Simulation summary

[GGA-PBEsol] Ag3MnS4 [I-42m]: formation energy per atom = -0.19 eV atom⁻¹
[GGA-PBEsol] Gd3Na2RbS6 [C2/m]: formation energy per atom = -1.86 eV atom⁻¹